Within RPBE ΔSCF on r2SCAN+rVV10 geometries, a surface Ta atom (bonded to 5 N, and to Cl of the adsorbate; 0.7 Å below the adsorbate-free surface's top heavy atom; one of 2 alike) beside intact adsorbed TaCl5 on bare cubic TaN(100), distorted (coverage 0.65 per nm²) (remark: its lab check passed, but had no case like this; the thin slab distorts; the surface is metastable, as it has a lower form; the slab is probably too thin, so it may be 0.4 eV off; its calibration, in a metal, may not carry over) is found to have a Ta 4f7/2 binding energy (referenced to the Fermi level, calibrated to one measured line) of 23.95 eV.